Calculated properties

Task: estimate the transition-state theory with Eckart tunneling on PBE0-D3(BJ)//ωB97X-D3(BJ) (ωB97X-V for some structures) result for the gas-phase reaction MoOF4 + Si(NH2)4 → Mo(OSi(NH2)3)(NH2)F4 (second reactant: a molecular model of an amino group; surface modeled: silicon nitride) (remark: not checked against measurements; part of the path wasn't followed, so the barrier may be higher).
Answer: log10 k at 100 °C (high-pressure limit, k in cm³ molecule⁻¹ s⁻¹) -23.9, log10 k at 200 °C (high-pressure limit, k in cm³ molecule⁻¹ s⁻¹) -22.1, log10 k at 300 °C (high-pressure limit, k in cm³ molecule⁻¹ s⁻¹) -20.8 and log10 k at 400 °C (high-pressure limit, k in cm³ molecule⁻¹ s⁻¹) -19.9

Task: estimate the rev-vdW-DF2//r²SCAN+rVV10 result for tetrakis(dimethylamido)hafnium adsorbed on a full inhibitor layer of acetic acid (bound by AcOH + OH* → C2H3O2* + H2O; 5.4 per nm²) on amorphous Al2O3 with 7.2 OH per nm² (1.11 nm² cell) (remark: not checked against measurements; one patch of a glass that a learned potential made; the reference layer relaxed to a lower form; the slab has a lower form).
Answer: energy of molecular adsorption, with negative values meaning bound -0.82 eV

Q: What does HSE06 on r²SCAN geometries give for an O atom (neighbours Ga at 1.85 Å (which has 4 O), Ga at 1.88 Å (4 O), Ga at 2.08 Å (5 O); 2.62 Å from the defect) at an O vacancy holding one H (charge 0; as H on metal; the missing O was bonded to 3 Ga; nearest metals Ga at 1.7 Å, Ga at 1.8 Å, Ga at 2.1 Å, Ga at 3.4 Å and Ga at 3.4 Å) in amorphous Ga2O3 (remark: a learned potential made the glass; this form is never the stable one in HSE06)?
A: The spin-up minus spin-down s-electron count in the atomic PAW sphere is 0.003 electrons and the p-projected spin density integrated over the atomic PAW sphere is 0.027 electrons.

Task: estimate the ωB97M-V//ωB97X-D3(BJ) result for gaseous FeCl2(CO) (name: carbonyldichloroiron).
Answer: Fe 3d character of the vertically ionized orbital 94 % and root-mean-square radius of the orbital emptied on vertical ionisation 0.9 Å

Q: What does transition-state theory on optB88-vdW//r²SCAN+rVV10 give for the reaction N-H* + MoO2Cl2 → N-MoO2Cl* + HCl at a full inhibitor layer of CF3COOH (bound by CF3COOH + NH2* → C2O2F3* + NH3; 3.4 per nm²), less one molecule per cell, on amorphous Si3N4 with 4.3 NH2 and 4.3 NH per nm² (1.16 nm² cell, gas at 10 Pa) (remark: not checked against measurements; its edge-sharing tetrahedra may be unusually reactive; one patch of a glass that a learned potential made; the slab has a lower form; with estimated vibrations)?
A: The log10 of the net rate per site in s⁻¹ at 250 °C, ignoring competing reactions is -1.7, the log10 of the net rate per site in s⁻¹ at 400 °C, ignoring competing reactions is -1.5 and the log10 of the net rate per site in s⁻¹ at 550 °C, ignoring competing reactions is -1.4.

Q: What does optB88-vdW//rev-vdW-DF2 give for the reaction chd* → cyclo[CH2CHCHCHCHCH]* + H* on Ir(111) (chd: 1,3-cyclohexadiene) (remark: the same calculation in rev-vdW-DF2 missed its lab check)?
A: The activation energy from the adsorbed reactant is 0.53 eV and the saddle-point energy with respect to the gaseous reactant is -1.85 eV.

Q: What does ωB97M-V/C-PCM//B3LYP-D4 give for aqueous-phase Si–N bond breaking by H3PO4 in silicon nitride modeled by the Si(NH2)3-NHSiH3 cluster (3 added explicit waters, c(etchant) = 1 mol/L, along the associative path) (remark: this method missed its lab check)?
A: The relative Gibbs energy of the pre-reactive complex (25 °C, separated reactants as zero) is -1.0 kJ/mol, the Gibbs free energy of the first transition state (Si-O bond formation) relative to the separated reactants at 25 °C is 12.3 kJ/mol, the Gibbs energy change from the separated reactants to the first intermediate (adduct) at 25 °C is -31.0 kJ/mol, the ΔG‡ of TS2 (2 H transfers) measured from the separated reactants at 25 °C is -6.5 kJ/mol, the Gibbs free energy change from the separated reactants to the second intermediate, an adduct, at 25 °C is -57.9 kJ/mol and the G(TS3, 2 H transfers) − ΣG(isolated reactants) at 25 °C is 18.1 kJ/mol.

Q: What does RPBE//r²SCAN+rVV10 give for the reaction iPrOH → OiPr* + H* (by O-H scission; iPrOH = isopropanol) on pristine Ru(0001) (1.01 nm² supercell) (remark: not checked against measurements)?
A: The ΔEr for forming the adsorbed products from the non-interacting reactants is -0.47 eV.

Q: What does r²SCAN+rVV10//rev-vdW-DF2 give for the reaction MoH2Cp2* → MoH2(Cp)* + (Cp)* on Mo(110) precovered with 4.6 NH per nm² (surface cell area 1.75 nm²) (remark: the same calculation in rev-vdW-DF2 missed its lab check on clean surfaces' barriers)?
A: The activation energy from the adsorbed reactant is 0.30 eV and the saddle-point energy with respect to the gaseous reactant is -3.90 eV.

Q: What does HSE06 hybrid DFT give for O vacancy near the amorphous Al2O3/amorphous InGaZn4O7 interface (mixed Ga/Zn coordination (1 Ga, 3 Zn), 5.0 Å inside a-InGaZn4O7 from interface 1) (remark: one site in one model; one charge is only metastable; the glass itself may hold the carrier; includes a wider rearrangement of the stack; a lower structure may be missing; this method missed its lab check)?
A: The +2/+1 CTL referenced to the VBM of amorphous InGaZn4O7 is 2.53 eV, the (+2/+1) charge transition level below the CBM of amorphous InGaZn4O7 is -0.05 eV, the +2/+1 CTL referenced to the VBM of amorphous Al2O3 is 2.24 eV and the (+2/+1) charge transition level below the CBM of amorphous Al2O3 is 3.20 eV.

Task: estimate the optB88-vdW//rev-vdW-DF2 result for the reaction SiClF2* → SiClF* + F* on Co/Si-terminated CoSi(100) (remark: the same calculation in rev-vdW-DF2 missed its lab check; no saddle was found on the path; the top lies below the separated reactants or products).
Answer: Ea along the proposed path (from the adsorbed reactant) 0.50 eV

Task: estimate the r²SCAN-D4//ωB97X-D3(BJ) result for an intermediate of the gas-phase silylation Ir(MeCp)(cod) + SiH4 → Ir(SiH3)(cod) + MeCpH (singlet, whose only reacting bonds are the old Ir-C and the new Ir-Si; MeCpH: 1-methylcyclopentadiene, cod: 1,5-cyclooctadiene) (remark: not checked against measurements).
Answer: H − H(separated reactants) at 298 K 20.7 kJ/mol